## Ti5Co4Ag [P4/mmm]
SevenNet-l3i5 (machine-learned potential) results
bulk modulus K: 141 GPa

## TaCo2 [Cmcm], at the lattice parameters of TaRh2
r2SCAN meta-GGA results
electronic density of states near the Fermi level (within about 0.2 eV): 0.911 states/eV per atom
degree of spin polarisation around EF: 3.58 %
maximum atom-resolved spin moment: 1.632 μ_B

## C20H14S2 [P21/c], at 2 GPa
SCC-DFTB+LJ (tight binding) results
remark: doubtful
hole conductivity effective mass (directional harmonic mean): 5.846 m_e

## Rb2ZnSnTe4 [I-42m], uniaxially strained by -1.5% along [001]
HSE06 hybrid DFT results
conduction-band effective mass: 0.34 m_e

## Na6CrFeSi2C2O14 [Pm], shear strain of +2.25% between the [010] and [100] directions
r2SCAN meta-GGA results
remark: not the ground state
maximum atom-resolved spin moment: 4.010 μ_B
energy relative to the unstrained structure: 0.628 meV/atom
shearing stress (τ): 0.781 GPa

## Cr3WB4 [Pc], biaxially strained by +2.4% in the (001) plane
r2SCAN meta-GGA results
V/N: 9 Å3/atom

## Co2Ni3Al4 [Pmmm]
DFT (PBEsol) results
net magnetization: 0.4 Bohr magnetons per atom

## Mg2Nb3O8 [C2/m]
HSE06 hybrid DFT results
remark: doubtful: a missing or small moment may come from starting with too little spin, or none
electronic density of states near the Fermi level (within about 0.4 eV): 0.119 states/eV per atom

## Sb4Al3PAs6 [R3m]
r2SCAN meta-GGA results
calculated bandgap: 0.0 eV

## Nb6Mg3Ag [Amm2]
DFT (PBEsol) results
bulk modulus K: 97 GPa

## SnHgZn2Te2Se2 [P1]
MACE-MPA-0 (machine-learned potential) results
bulk modulus K: 23 GPa

## Cs2CrClBr5 [I4mm], ferromagnetic
HSE06 hybrid DFT results
maximum atom-resolved spin moment: 2.339 μ_B